Computed values

ZnIn2SnP4 (I-42m, No. 121), 300 K by r2SCAN => median heat-carrier MFP 450 nm, v_median of heat-carrying phonons 2.5 km/s, κ-weighted median phonon relaxation time 170 ps